Within G0W0 from r²SCAN + r²SCAN relaxation energies, the arsenic interstitial in monoclinic B4 C1 (Cm) (remark: a lower state may be missing; the host's gap may be too narrow; the guest may have taken a host atom's site; not converged with the cell's size; not checked against measurements) is found to have a (+/−) charge transition level above the VBM of 1.90 eV.

a free-standing (110) film of 4 cation layers cut from tetragonal (P42/nmc) Hf0.5Zr0.5O2 (indexed on a 3.6 × 3.6 × 5.2 Å cell, Hf and Zr in alternate planes, bare, held to its symmetry) was studied in r²SCAN+rVV10 (remark: not checked against measurements; keeps its phase only while its symmetry is held), where its vertical distance from cation layer 1 to cation layer 2, counted from the surface and averaged over the upper and lower faces equals 2.608 Å and its vertical distance from cation layer 2 to cation layer 3, counted from the surface and averaged over the upper and lower faces equals 2.567 Å.

gaseous RhFCl⁻ (triplet, anion of: chlorofluororhodium) was studied in B2GP-PLYP-D3(BJ)//ωB97X-D3(BJ) (remark: the singlet is spin-contaminated, so the true gap is probably about twice this), where its ΔE_elec(singlet − triplet) equals 0.50 eV.

RuO4/NH-terminated TiN(111), NH filling the next N layer (intact molecule, surface coverage 1.08 nm^-2) was studied in r²SCAN+rVV10 (remark: not checked against measurements; an idealized termination; a bond of the surface opens), where its adsorption energy, defined as E(adsorbate/surface) − E(surface) − E(free adsorbate) equals -2.78 eV.

Within TASK, the H-decorated N dangling bond at an Si–N–Si site close to the Si2N2O-on-Si(001) interface (a-Si2N2O side of interface 1, d = 0.4 Å) (remark: one site in one model; one charge is only metastable; a lower structure may be missing; its depth differs with its charge; the same calculation in HSE06 missed its lab check) is found to have a +2/+1 CTL with respect to the VBM of Si of -0.28 eV and a +2/0 CTL with respect to the VBM of Si of -0.53 eV.

C in place of one Al atom 4.1 Å below the Al/Co-terminated CoAl(110) surface (C relaxes off the site) was studied in rev-vdW-DF2 (remark: this method missed its lab check on pure metals), where its substitution energy E_subst with CH4 gas minus 2 H2 as the C source and solid Al as the Al sink equals 4.82 eV.

RuO2* on I-precovered Ru(0001), 5.9 I nm⁻² (slab area 1.02 × 10⁻¹⁴ cm² per cell) was studied in RPBE//rev-vdW-DF2 (remark: the same calculation in rev-vdW-DF2 missed its lab check on clean surfaces), where its energy of adsorption (negative = exothermic) equals -2.39 eV and its E_ads − E_ads(clean surface), positive if weaker equals 1.15 eV.

Within rev-vdW-DF2, CH_ad on the Al3Sc(111) facet terminated by both Al and Sc in the presence of 13.8 preadsorbed aluminum atoms per nm² (slab area 1.16 × 10⁻¹⁴ cm² per cell) (remark: this method missed its lab check on clean surfaces) is found to have a ΔE_form (ref. CH4(g) and H2(g)) of 0.66 eV and an E_ads − E_ads(clean surface), positive if weaker of -0.64 eV.

the aqueous cleavage of the Si-C bond of Si(OH)3-CH2OH (a cluster model of a low-k film, as made or after a plasma) by HF (3 extra explicit H2O, [etchant] = 1 M, associative pathway) was studied in ωB97M-V/SMD//B3LYP-D4 (remark: this method missed its lab check), where its free energy of activation ΔG_act (25 °C, max. rise from reactants or any prior minimum) equals 152.7 kJ mol⁻¹, its log10 of the Eyring rate constant per bond (s⁻¹) at 25 °C and 1 M etchant equals -14.0 and its Eyring log(k2/M⁻¹ s⁻¹) per bond at 25 °C and infinite dilution equals -14.0.

Within ωB97M-V/SMD//B3LYP-D4, the second transition state in the aqueous cleavage of the Si-B bond of SiH2(OH)-BH3⁻ (a cluster model of boron-doped silicon) by OH⁻ (3 further explicit waters, etchant at 1 mol/L, direct path with no adduct; at this point: Si-O forms, Si-B breaks and H transfer) (remark: continuum solvation is poor at so high a charge) is found to have a Wiberg bond order between the central Si and the leaving B of 0.20, a net atomic charge of the silicon centre from intrinsic atomic orbitals of 1.24 e, an intrinsic atomic orbital (IAO) charge of the departing boron of -0.34 e and a Wiberg bond order of the Si–O bond being formed of 0.10.

dissociative electron attachment to gas-phase SF4Cl yielding Cl⁻ and SF4 was studied in ωB97M-V//ωB97X-D3(BJ) (remark: not checked against measurements), where its thermochemical threshold Eth(0 K) equals -3.42 eV.

the 180° domain wall on the (31-40) plane in wurtzite GaN (IDB* with kinks 3.5 u.c. apart, migration step = shift of the existing kinks, -1% biaxial strain ⊥ c) was studied in r²SCAN+rVV10 (remark: not checked against measurements; small changes of the gap are unreliable), where its calculated VBM–CBM gap (of a single domain, on the supercell's k-mesh) equals 2.41 eV, its calculated VBM–CBM gap (with the walls, on the supercell's k-mesh) equals 2.47 eV, its ΔEv (relative to single domain) equals -0.02 eV and its conduction band edge relative to a single domain's equals 0.04 eV.

the gas-phase dissociation Co(SiH3)(CO)4 → Co(SiH3)(CO)3 + CO was studied in B2GP-PLYP-D3(BJ)//ωB97X-D3(BJ) (remark: not checked against measurements), where its BDE at 0 K equals 2.04 eV.

Within r²SCAN+rVV10, wurtzite GaN with 16.7% Sc on the cation sublattice, the Sc atoms occupying only every other basal plane (mechanically free, Ga40Sc8N48 cell, homogeneous polarity inversion along the layered hexagonal pathway) (remark: not checked against measurements) is found to have a polarization switching barrier of 344.5 meV per formula unit and an energy of the polarization-reversed state with respect to the starting state, for a fixed dopant arrangement of 0.2 meV per formula unit.

Within r²SCAN+rVV10, polar orthorhombic (Pca21) ZrO2 with Ba on 3.12% of the cation sites and compensating vacancies on 1.56% of the O sites ((001) film at -2% biaxial strain, one quasi-random Zr31BaO63 cell, uniform polarization reversal with the polar and spacer layers swapping roles) is found to have a mean anion shift relative to the cation sublattice of 0.574 Å and an effective charge of an anion over its travel of -2.04 e.

orthorhombic B1 Cu1 Ir1 (Fdd2) (after r2SCAN structural relaxation, unit cell with c < a < b) was studied in LAK, where its product of bulk resistivity and electron mean free path for current along a, with constant mean free path equals 51.0 ×10⁻¹⁶ Ω m², its resistivity–mean free path product for transport along b, constant-λ approximation equals 41.8 ×10⁻¹⁶ Ω m², its ρλ along the c axis at constant λ equals 33.7 ×10⁻¹⁶ Ω m² and its ρ·λ (constant-MFP model, with ρ taken as 3/Tr σ) equals 41.0 ×10⁻¹⁶ Ω m².